gas-phase reaction [InI]2 → 2 InI
functional: a collision-limit estimate on CCSD(T)//PBE0-D3(BJ)
remark: not checked against measurements
log10 of an upper bound on the high-pressure rate constant in s⁻¹ (200 °C): 7.5
log10 of an upper bound on the high-pressure rate constant in s⁻¹ (300 °C): 9.2
log10 of an upper bound on the high-pressure rate constant in s⁻¹ (400 °C): 10.3

bare Mo(110), reaction Mo(C6H6)2 → C12H11Mo* + H* (by C-H scission) at a full inhibitor layer of aniline (bound by aniline → C6H6N* + ½ H2; 2.6 per nm²), less one molecule per cell,, 1.54 nm² cell, gas at 10 Pa
functional: transition-state theory on optB88-vdW//r2SCAN+rVV10
remark: not checked against measurements; with estimated vibrations
Arrhenius activation energy of the reaction from the adsorbed state (250 °C): 0.26 eV
log10 of the rate constant of the reaction from the adsorbed state in s⁻¹ (250 °C): 10.5
log10 of the reverse rate constant in s⁻¹ (250 °C): 3.8